Compound & Space group & System & Theory & Remark & Result \\
\hline
trigonal HgCd₃SeTe₃ & P3m1, no. 156 & - & TASK & - & effective mass of electrons 0.09 m_0 \\
cubic MgTiRhIn & F-43m, no. 216 & - & PBEsol & - & second-order elastic constant C44 69.35 GPa; Poisson's ratio (Voigt–Reuss–Hill average) 0.366 \\
cubic HfIrAl & F-43m, no. 216 & - & r2SCAN & - & lowest Γ-point phonon frequency excluding acoustic modes (imaginary reported as negative) 136.8 1/cm \\
monoclinic MgHfSiO₅ & Cc, no. 9 & - & B3LYP & - & calculated smallest direct gap 6.626 eV \\
tetragonal Ta₂PdSb₃ & P-4m2, no. 115 & on the lattice of Zr2PdSb3 & HSE06 & - & calculated electronic band gap 0.00 eV \\
CsAgTe & P-6m2 & - & LDA & - & E_form -0.65 eV atom⁻¹ \\
orthorhombic LaScNi₂Al₄ & Amm2, no. 38 & - & MACE-MPA-0 (machine-learned potential) & - & isotropic shear modulus μ (Hill approximation) 45.52 GPa; Young's modulus (Voigt–Reuss–Hill average) 113.8 GPa; Poisson's ratio (Voigt–Reuss–Hill average) 0.250; polycrystalline longitudinal sound velocity 5.313 km/s; transverse sound velocity vt of the polycrystalline aggregate 3.068 km/s; elastic Debye temperature θD 390.1 K \\
tetragonal AuInAg₂ & P4/mmm, no. 123 & - & PBEsol & doubtful & Fermi velocity averaged over the Fermi surface 9.907 10⁵ m/s \\
trigonal In₃BP₃Sb & P3m1, no. 156 & - & PET-OMAD-S (machine-learned potential) & - & volume 23.6 A^3/atom \\
tetragonal Mg₂Cd₃ZnSe₆ & P-4m2, no. 115 & - & r2SCAN & - & harmonic average of the effective mass of holes over crystal directions 0.392 m_0 \\
cubic La₇In & Fm-3m, no. 225 & +4.5% uniaxial strain along [110], other dimensions held & HISS & - & lowest Γ-point phonon frequency excluding acoustic modes (imaginary reported as negative) -41.58 1/cm \\
orthorhombic SnPb₂SiO₈ & Immm, no. 71 & - & HSE06 & - & calculated smallest direct gap 1.672 eV; harmonic average of the effective mass of holes over crystal directions 1.579 m_0 \\